Calculated properties

| Formula | Symmetry | Case | Method | Remark | E_vac − E_CBM [eV] |
|---|---|---|---|---|---|
| CaHgO2 | P63/mmc | (11-20) slab, film 5.3 angstroms in thickness | PBEsol | - | 2.37 |
| CdRaSb2Sr | Cmc21 | (110) slab, film 9.4 angstroms in thickness | PBEsol | - | 2.19 |
| MgO3Zn2 | P-3m1 | (10-10) slab, film 10.4 angstroms in thickness | r2SCAN+D3(BJ) | - | 5.07 |
| BSe | P-3m1 | isolated sheet, 3L | rVV10 | - | 3.13 |
| ordered Ge0.5Si0.5O2 | Cmmm | (010) slab, film 12.3 angstroms in thickness | LDA | - | 5.53 |
| KO2Y | P63/mmc | (11-20) slab, film 8.6 angstroms in thickness | r²SCAN | - | 0.79 |
| CdK2S4Sn | I-4 | (100) slab, film 10.9 angstroms in thickness | HSE06 | - | 3.49 |
| InSe3Y | R3c | (11-20) slab, film 3.5 angstroms in thickness | PBEsol | - | 3.89 |
| perovskite BiO3Rh | - | (001) slab, film 10.6 angstroms in thickness | mBEEF | doubtful: the cells may differ in a second way, such as a distortion that only some of them made, so their differences needn't come from the stated change | 4.37 |
| Hg2SeTe2Zn | Cm | (010) slab, film 8.8 angstroms in thickness | PBEsol+D3 | - | 3.99 |
| InIrO4 | P2/c | (001) slab, film 7.9 angstroms in thickness | HISS+SOC | doubtful | 6.00 |
| ZrS2 | - | Se substituting for S in a sheet, 2.08% Se | HSE06 | - | 5.06 |
| Ga6P5Sb | Cm | (010) slab, film 17.6 angstroms in thickness | HSE06 | - | 4.12 |
| ordered Ga0.75Al0.25As0.75Sb0.25 | R3m | (11-20) slab, film 10.2 angstroms in thickness | mBEEF | - | 4.29 |
| As4Ga4InN | Cm | (010) slab, film 5.9 angstroms in thickness | optB88-vdW | - | 4.60 |
| Li2Se4SnSr | I-42m | (100) slab, film 7.0 angstroms in thickness | HSE06 | - | 3.73 |
| ordered Hg0.5Zn0.5Te | I-42d | (110) slab, film 8.9 angstroms in thickness | HSE06 | - | 3.69 |
| ZrTiO4 | C2/m | (001) surface, 14.4 Å film | PBEsol | - | 3.65 |
| ordered Rb0.5K0.5Br0.5I0.5 | P4/mmm | (110) slab, film 13.8 angstroms in thickness | r²SCAN | - | 1.30 |
| P2S3 | Pmn21 | isolated sheet, 3L | rVV10 | - | 3.91 |
| BaBiHMg | P4/nmm | (100) slab, film 9.4 angstroms in thickness | PBEsol | - | 2.38 |
| plattnerite (O2Pb) | - | (100) slab, film 5.0 angstroms in thickness | r²SCAN | - | 6.92 |
| BiCuSe3Sr | P21/m | (010) slab, film 8.2 angstroms in thickness | optB88-vdW | - | 3.62 |
| In5NP4 | R3m | (11-20) slab, film 8.1 angstroms in thickness | r²SCAN | - | 4.35 |